Task: estimate the harmonic transition-state theory on rev-vdW-DF2 result for the surface reaction MoOF4(ads) + H(ads) → MoOF3(ads) + HF(ads) on Mo(110) (remark: this method missed its lab check on barriers; the saddle is only one stage's, and another may be higher; DFT didn't follow the whole path).
Answer: lg(k_f/s⁻¹) at 200 °C, site-normalised, unit coverages -2.3, lg(k_f/s⁻¹) at 300 °C, site-normalised, unit coverages 0.4, lg(k_f/s⁻¹) at 400 °C, site-normalised, unit coverages 2.3 and base-10 logarithm of the per-site reverse rate constant in s⁻¹ at 300 °C and unit coverages 8.4

Q: What does harmonic transition-state theory on r2SCAN+rVV10//rev-vdW-DF2 give for the reaction Ru(chd)(CO)3* → Ru(cyclo[CH2CHCHCHCHCH])(CO)3* + H* on Ru(0001) precovered with 7.5 CO per nm² (1.59 nm² cell, chd: 1,3-cyclohexadiene) (remark: the same calculation in rev-vdW-DF2 missed its lab check on clean surfaces' barriers; the barrier may be too high, as the path starts above the reactants' lowest state)?
A: The decadic logarithm of the forward rate coefficient in s⁻¹ at 200 °C is -1.9, the decadic logarithm of the forward rate coefficient in s⁻¹ at 300 °C is 0.9, the decadic logarithm of the forward rate coefficient in s⁻¹ at 400 °C is 2.9, the base-10 logarithm of the per-site reverse rate constant in s⁻¹ at 300 °C and unit coverages is 1.4 and the log10(reaction probability per collision from the gas) at 300 °C, site blocking by the layer ignored is 0.0.